vdW-DF predicts that Cd₅SSeTe₃ [No. 160] (ordered R3m structure with 29% unlike-atom pairs) (remark: doubtful: it includes the strain energy of another functional's geometry) has an E − E(R3m order, 14% unlike pairs) of 0.836 meV atom⁻¹.